Simulation summary

According to transition-state theory on HSE06-D3(BJ)//r2SCAN+rVV10, the reaction O-H* + MoCp2H2 → O-MoH(C5H5)2* + H2 (MoCp2H2 = bis(cyclopentadienyl)dihydridomolybdenum) on amorphous SiO2 with 4.1 OH per nm² (1.45 nm² cell, gas at 10 Pa) (remark: r2SCAN+rVV10 missed its lab check on sticking probabilities; a higher saddle may lie on the way; one patch of a glass that a learned potential made; the adsorbed and transition states count from slightly different forms of the surface; the reference surface relaxed to a lower form; the slab has a lower form; the surface rearranged as it relaxed) has a lg(r_net / s⁻¹) per site, competing pathways excluded, T = 150 °C of -5.5, a lg(r_net / s⁻¹) per site, competing pathways excluded, T = 250 °C of -3.2, a lg(r_net / s⁻¹) per site, competing pathways excluded, T = 350 °C of -2.7 and a lg(r_net / s⁻¹) per site, competing pathways excluded, T = 450 °C of -2.3.
At the transition-state theory on HSE06-D3(BJ)//r2SCAN+rVV10 level, the reaction ZrCl4 → ZrCl3* + Cl* on NH₂/NH-terminated amorphous Si₃N₄ (4.3 NH₂/nm², 4.3 NH/nm²) (surface cell area 1.16 nm², p = 10 Pa) (remark: r2SCAN+rVV10 missed its lab check on sticking probabilities; its edge-sharing tetrahedra may be unusually reactive; one patch of a glass that a learned potential made; other bonds change too; the product can fall back, so it assumes a further step that takes 1 s; the slab has a lower form; with estimated vibrations) shows a lg(r_net / s⁻¹) per site, competing pathways excluded, T = 150 °C of -3.3, a lg(r_net / s⁻¹) per site, competing pathways excluded, T = 250 °C of -1.0, a lg(r_net / s⁻¹) per site, competing pathways excluded, T = 350 °C of -0.9 and a lg(r_net / s⁻¹) per site, competing pathways excluded, T = 450 °C of -0.8.